{"compound": "GeSb2Se2Te2", "system": "neutral antisite Te on the Se sublattice (Te(Se)) (3-fold site) in a sheet, simulation box of 28 atoms", "method": "GGA-PBEsol", "remark": "doubtful", "E_vac − E_CBM [eV]": 5.2}
{"compound": "AlB2P3", "space_group": "Cmc21, orthorhombic", "system": "(110) surface plane, 15.5 Å thick", "method": "PBE0@PBE", "E_vac − E_CBM [eV]": 3.5}
{"compound": "ferroelectric LiNbO3", "space_group": "R3c", "system": "(11-20) surface, 10.3 Å film", "method": "DFT-LDA", "E_vac − E_CBM [eV]": 4.2, "lab value": "LiNbO3 (R3c): electron affinity = 1.5 eV"}
{"compound": "thallium monoiodide", "space_group": "Cmcm, orthorhombic", "system": "two-dimensional crystal, layer count 3", "method": "r2SCAN meta-GGA", "E_vac − E_CBM [eV]": 2.7, "lab value": "TlI (Cmcm): electron affinity = 3 eV"}
{"compound": "Ge2STe", "space_group": "Cm, monoclinic", "system": "(010) surface plane, 6.1 Å thick", "method": "revPBE", "E_vac − E_CBM [eV]": 3.9}
{"compound": "ZrPtSe2Te2", "space_group": "Pm, monoclinic", "system": "two-dimensional crystal, 1-layer-thick film", "method": "PBE+D3(BJ)", "remark": "doubtful", "E_vac − E_CBM [eV]": 4.6}
{"compound": "Al2CO", "space_group": "P-6m2", "system": "(11-20) surface, 8.7 Å film", "method": "GGA-PBEsol", "E_vac − E_CBM [eV]": 3.0}
{"compound": "B2NP", "space_group": "R3m", "system": "(11-20) surface, 10.2 Å film", "method": "MS2", "E_vac − E_CBM [eV]": 4.7}
{"compound": "zinc-blende gallium monophosphide", "system": "(110) surface plane, 15.4 Å thick", "method": "PBE+D3(BJ)", "E_vac − E_CBM [eV]": 4.2, "lab value": "electron affinity = 3.45 eV (single crystal, (110) face, cleaved surface, approximate preliminary value, photoemission)"}
{"compound": "boron nitride", "system": "Al dopant on a B site (Al(B)) in a sheet, substitution level 1/16", "method": "DFT-LDA", "remark": "doubtful", "E_vac − E_CBM [eV]": 2.3}
{"compound": "Ga2Al2As3Sb", "space_group": "R3m, rhombohedral", "system": "(11-20) surface plane, 6.2 Å thick", "method": "DFT-LDA", "E_vac − E_CBM [eV]": 4.9}
{"compound": "BaSrF2I2", "space_group": "P21/m", "system": "(010) surface, 4.6 Å film", "method": "HSE06@PBE", "E_vac − E_CBM [eV]": 1.6}
{"compound": "BiSb", "system": "(11-20) film, about 9 Å thick, with As for the outermost Sb", "method": "HSE06@PBE", "remark": "doubtful: the step to a band edge, which was taken from another method's bands, may not hold here", "E_vac − E_CBM [eV]": 4.3}
{"compound": "Ga5P3As2", "space_group": "R3m, rhombohedral", "system": "(11-20) surface plane, 4.0 Å thick", "method": "DFT-LDA", "E_vac − E_CBM [eV]": 3.9}
{"compound": "Ga2SeS", "space_group": "P-3m1, trigonal", "system": "two-dimensional crystal, layer count 2", "method": "PBE+D3(BJ)", "E_vac − E_CBM [eV]": 3.8}
{"compound": "InGaAlAs3", "space_group": "P63mc", "system": "(10-10) surface, 3.5 Å film", "method": "GGA-PBEsol", "E_vac − E_CBM [eV]": 3.6}
{"compound": "orthorhombic perovskite calcium manganese oxide", "system": "(100) surface plane, 5.4 Å thick", "method": "GGA-PBE", "remark": "not the ground state", "E_vac − E_CBM [eV]": 4.3}
{"compound": "1T-HfS2", "space_group": "P-3m1", "system": "sheet, 3 layers", "method": "HSE06@PBE", "E_vac − E_CBM [eV]": 4.8}
{"compound": "diindium trioxide", "space_group": "C2/m, monoclinic", "system": "(110) surface plane, 9.5 Å thick", "method": "GGA-PBEsol", "E_vac − E_CBM [eV]": 5.1, "lab value": "In2O3 (Ia-3): electron affinity = 4.5 eV"}
{"compound": "AlN", "space_group": "F-43m", "system": "(110) surface, 4.7 Å film", "method": "WC", "E_vac − E_CBM [eV]": 3.6, "lab value": "AlN (wurtzite, P63mc): electron affinity = 1.9 eV (298 K)"}
{"compound": "Bi2Se2Te", "system": "two-dimensional crystal", "method": "HSE06 hybrid DFT", "E_vac − E_CBM [eV]": 4.8}
{"compound": "TaVO5", "space_group": "P21/m", "system": "(010) surface, 7.4 Å film", "method": "GGA-PBEsol", "E_vac − E_CBM [eV]": 5.0}
{"compound": "Ge4SSeTe2", "space_group": "P21/m", "system": "sheet, 2 layers", "method": "rev-vdW-DF2", "E_vac − E_CBM [eV]": 4.0}
{"compound": "lithium selenoindate", "space_group": "Pna21, orthorhombic", "system": "(010) surface plane, 12.6 Å thick", "method": "GGA-PBEsol", "E_vac − E_CBM [eV]": 4.2}